{"formula": "polar Pca2₁ phase of Hf₀.₂₅Zr₀.₇₅O₂ with 12.5 cat.% Sc and compensating vacancies on 3.12% of O sites", "case": "mechanically free, single Zr₂₁Hf₇Sc₄O₆₂ SQS, monodomain, long axis as 1, polarization as 3, sign of P taken from the fluorite reference", "xc": "DFT (r2SCAN)", "remark": "not checked against measurements", "piezoelectric tensor element e31 [C/m²]": -0.03, "piezoelectric tensor element e32 [C/m²]": -1.50, "piezoelectric tensor element e15 [C/m²]": 0.01, "piezoelectric tensor element e24 [C/m²]": 0.74}
{"formula": "polar Pca2₁ phase of ZrO₂ with 6.25 cat.% Ca and compensating vacancies on 3.12% of O sites", "case": "one Zr₃₀Ca₂O₆₂ quasi-random supercell as a single-domain (001) film, equibiaxial strain of +2%, Voigt axes set with 1 on the long axis and 3 on the polarization vector counted from the fluorite structure", "xc": "DFT (r2SCAN)", "remark": "not checked against measurements; the polar phase is strongly distorted", "piezoelectric tensor element e31 [C/m²]": -1.08, "piezoelectric tensor element e32 [C/m²]": -5.93, "piezoelectric tensor element e15 [C/m²]": -0.16, "piezoelectric tensor element e24 [C/m²]": 1.38}